First-principles data

zinc-blende SiGe in F-43m, Pd on Si's site, an ordered alloy, charge +1, spin 1/2, about C3v symmetry by DD-PBE0 on HSE06 geometries (remark: sensitive to the k-mesh) -> net spin magnetization summed over all Ge sites 0.53 electrons, net spin magnetization summed over all Pd sites 0.19 electrons, net spin magnetization summed over all Si sites 0.28 electrons